According to r2SCAN+D3(BJ), In3GaTe2S2 in P3m1 (+1.5% biaxial strain in the (0001) plane) has a mh* (harmonic average over directions) of 0.295 mₑ, an E_strain of 3.433 meV atom⁻¹ and a mean in-plane stress (negative in compression) of 1.235 GPa.
At the r2SCAN level, HfSnTi₂O₈ in P2, No. 3 (remark: doubtful) shows a mh* (harmonic average over directions) of 2.586 mₑ.